With DFT (r2SCAN), we obtain for NaCl-type protactinium nitride a formation energy of -1.78 eV per atom.